Simulation summary

Zn6S3Te2Se in C2 was studied in AM05, where its hole conductivity effective mass (directional harmonic mean) equals 0.297 m₀ and its enthalpy of mixing ΔH_mix from the P-4m2 end members Zn2STe and Zn2SSe equals 3.580 meV/atom. Within vdW-DF-cx, AlB4N3P2 in R3m, no. 160 is found to have a hole conductivity effective mass (directional harmonic mean) of 0.406 m₀. Within LDA, KNa3Pt2H4 in P-4m2 (remark: doubtful) is found to have a hole conductivity effective mass (directional harmonic mean) of 5.493 m₀. Within r2SCAN, Bi2Sb4O8S in P-1 is found to have a hole conductivity effective mass (directional harmonic mean) of 1.528 m₀, an arithmetic mean of the Voigt and Reuss shear moduli of 15.87 GPa, a Hill Young's modulus EH of 35.29 GPa, a max. Γ phonon freq. (computed cell) of 705.4 1/cm, a polycrystalline Poisson's ratio ν (Hill average) of 0.112 and a vL (polycrystal) of 2.405 km/s. Rb3AuCl2 in Immm, no. 71 was studied in r2SCAN, where its hole conductivity effective mass (directional harmonic mean) equals 1.560 m₀. Within r2SCAN, Pb5Mg2S5Se2 in R3m, no. 160 is found to have a hole conductivity effective mass (directional harmonic mean) of 0.188 m₀. Within WC, ordered Rb0.5Na0.5MgAs in P4mm, no. 99 (remark: doubtful) is found to have a hole conductivity effective mass (directional harmonic mean) of 0.600 m₀. LiAlS2 in P-3m1 was studied in PBEsol, where its hole conductivity effective mass (directional harmonic mean) equals 0.653 m₀, its arithmetic mean of the Voigt and Reuss shear moduli equals 43.57 GPa, its Hill Young's modulus EH equals 107.1 GPa, its elastic stiffness constant C11 equals 162.2 GPa and its elastic stiffness constant C12 equals 50.04 GPa. Within PBEsol, ordered K2S0.5Se0.5 in P4/mmm, no. 123 (remark: doubtful) is found to have a hole conductivity effective mass (directional harmonic mean) of 2.782 m₀. Mg2Cd2S3Se in R3m was studied in PBEsol, where its hole conductivity effective mass (directional harmonic mean) equals 0.410 m₀, its arithmetic mean of the Voigt and Reuss shear moduli equals 16.87 GPa, its Hill Young's modulus EH equals 46.00 GPa, its elastic stiffness constant C11 equals 85.22 GPa and its elastic stiffness constant C12 equals 45.09 GPa. AgScPbO4 in I-4, no. 82 was studied in MS1, where its hole conductivity effective mass (directional harmonic mean) equals 3.592 m₀. Within GFN1-xTB (tight binding), Cu2ZnI4 in P-42m, no. 111 is found to have a hole conductivity effective mass (directional harmonic mean) of 1.044 m₀, an arithmetic mean of the Voigt and Reuss shear moduli of 12.42 GPa, a Hill Young's modulus EH of 31.90 GPa, an elastic stiffness constant C11 of 34.62 GPa, an elastic stiffness constant C12 of 18.90 GPa and an elastic stiffness constant C13 of 19.38 GPa. ScVO4 in C2/m, no. 12 was studied in r2SCAN+D3(BJ) (remark: doubtful), where its hole conductivity effective mass (directional harmonic mean) equals 2.865 m₀. K3Ag3P2 in R-3m, no. 166 was studied in LDA, where its hole conductivity effective mass (directional harmonic mean) equals 0.431 m₀. ordered Rb2Sr2As0.5P0.5Bi in I4mm, no. 107 was studied in r2SCAN+SOC (remark: doubtful), where its hole conductivity effective mass (directional harmonic mean) equals 0.642 m₀. Within MS-PBEl, CdAlPS in R3m is found to have a hole conductivity effective mass (directional harmonic mean) of 0.382 m₀.